DFT results

DFT-r2SCAN run on MgNi8Sn4Sr [I422, no. 97] finished: spectral width of the indefinite-permittivity range = 0.00 eV, average interband ε₂ between 800 and 2500 nm = 35
DFT-r2SCAN run on LaMg2Ni9 [R-3m, no. 166] finished: spectral width of the indefinite-permittivity range = 0.00 eV, average interband ε₂ between 800 and 2500 nm = 55
DFT-r2SCAN run on Ag2BiMg2 [P4/mbm, no. 127] finished: spectral width of the indefinite-permittivity range = 0.00 eV, average interband ε₂ between 800 and 2500 nm = 41
DFT-r2SCAN run on Ca2Ga3Ir2Zn [Cm, no. 8] finished: spectral width of the indefinite-permittivity range = 0.00 eV, average interband ε₂ between 800 and 2500 nm = 31
DFT-r2SCAN run on Ca2Ge4Ir3Ru [P-4m2, no. 115] finished: spectral width of the indefinite-permittivity range = 0.00 eV, average interband ε₂ between 800 and 2500 nm = 33
DFT-r2SCAN run on Ga3Sn [Cmcm] finished: spectral width of the indefinite-permittivity range = 0.00 eV, average interband ε₂ between 800 and 2500 nm = 68
DFT-r2SCAN run on CaGa7Pd5 [Imm2, no. 44] finished: spectral width of the indefinite-permittivity range = 0.00 eV, average interband ε₂ between 800 and 2500 nm = 54
DFT-r2SCAN run on BaCa2MgZn4 [R-3m, no. 166] finished: spectral width of the indefinite-permittivity range = 0.00 eV, average interband ε₂ between 800 and 2500 nm = 44
DFT-r2SCAN run on CaPd4Sn3Sr2 [P-4m2, no. 115] finished: spectral width of the indefinite-permittivity range = 0.00 eV, average interband ε₂ between 800 and 2500 nm = 33
DFT-r2SCAN run on Al4Cu2Sc3 [C2/m, no. 12] finished: spectral width of the indefinite-permittivity range = 0.00 eV, average interband ε₂ between 800 and 2500 nm = 34
DFT-r2SCAN run on Ag2Mg3Sc3 [Pmmm, no. 47] finished: spectral width of the indefinite-permittivity range = 0.00 eV, average interband ε₂ between 800 and 2500 nm = 30
DFT-r2SCAN run on Ag4Sn2Sr3 [C2/m, no. 12] finished: spectral width of the indefinite-permittivity range = 0.00 eV, average interband ε₂ between 800 and 2500 nm = 26
DFT-r2SCAN run on AsGe2Ni6 [P-62m, no. 189] finished: spectral width of the indefinite-permittivity range = 0.00 eV, average interband ε₂ between 800 and 2500 nm = 33
DFT-r2SCAN run on SnZr5 [P-62m, no. 189] finished: spectral width of the indefinite-permittivity range = 0.00 eV, average interband ε₂ between 800 and 2500 nm = 43
DFT-r2SCAN run on Au4Ca5Rh [P4/mmm, no. 123] finished: spectral width of the indefinite-permittivity range = 0.00 eV, average interband ε₂ between 800 and 2500 nm = 19
r2SCAN+rVV10 run on Pt2SbTe3 [P-3m1, no. 164] finished: spectral width of the indefinite-permittivity range = 0.00 eV, average interband ε₂ between 800 and 2500 nm = 44
DFT-r2SCAN run on AgIn2La [Cmcm, no. 63] finished: spectral width of the indefinite-permittivity range = 0.00 eV, average interband ε₂ between 800 and 2500 nm = 35
DFT-r2SCAN run on AgZn3 [P-6m2, no. 187] finished: spectral width of the indefinite-permittivity range = 0.00 eV, average interband ε₂ between 800 and 2500 nm = 44
DFT-r2SCAN run on Ca2NiRh3Ga4 [P-4m2] finished: spectral width of the indefinite-permittivity range = 0.00 eV, average interband ε₂ between 800 and 2500 nm = 50
DFT-r2SCAN run on IrLa2 [Pnma, no. 62] finished: spectral width of the indefinite-permittivity range = 0.00 eV, average interband ε₂ between 800 and 2500 nm = 37
DFT-r2SCAN run on CaLa2PdPt2Sn3 [Amm2, no. 38] finished: spectral width of the indefinite-permittivity range = 0.00 eV, average interband ε₂ between 800 and 2500 nm = 27
DFT-r2SCAN run on FeCo2Zn [P4/mmm] finished: spectral width of the indefinite-permittivity range = 0.00 eV, average interband ε₂ between 800 and 2500 nm = 35
DFT-r2SCAN run on N4Ti6Zn [Cmcm, no. 63] finished: spectral width of the indefinite-permittivity range = 0.00 eV, average interband ε₂ between 800 and 2500 nm = 38
DFT-r2SCAN run on NNiPtSr2 [P4/mmm, no. 123] finished: spectral width of the indefinite-permittivity range = 0.40 eV, average interband ε₂ between 800 and 2500 nm = 11
DFT-r2SCAN run on RuTi2V3 [P63/mmc, no. 194] finished: spectral width of the indefinite-permittivity range = 0.00 eV, average interband ε₂ between 800 and 2500 nm = 60
DFT-r2SCAN run on Cu2GeLaN [Cmcm, no. 63] finished: spectral width of the indefinite-permittivity range = 0.00 eV, average interband ε₂ between 800 and 2500 nm = 20
DFT-r2SCAN run on Mg4AuSn [R-3m] finished: spectral width of the indefinite-permittivity range = 0.00 eV, average interband ε₂ between 800 and 2500 nm = 34
DFT-r2SCAN run on AlPdSc [Pnma, no. 62] finished: spectral width of the indefinite-permittivity range = 0.00 eV, average interband ε₂ between 800 and 2500 nm = 37
DFT-r2SCAN run on Cu3ZnZr [P21/m, no. 11] finished: spectral width of the indefinite-permittivity range = 0.00 eV, average interband ε₂ between 800 and 2500 nm = 48
DFT-r2SCAN run on AuFe2Pt [P4/mmm, no. 123] finished: spectral width of the indefinite-permittivity range = 0.00 eV, average interband ε₂ between 800 and 2500 nm = 28
DFT-r2SCAN run on Fe4Mn3 [I4/mmm, no. 139] finished: spectral width of the indefinite-permittivity range = 0.00 eV, average interband ε₂ between 800 and 2500 nm = 49
DFT-r2SCAN run on AgY2Zr [P4/mmm, no. 123] finished: spectral width of the indefinite-permittivity range = 0.00 eV, average interband ε₂ between 800 and 2500 nm = 38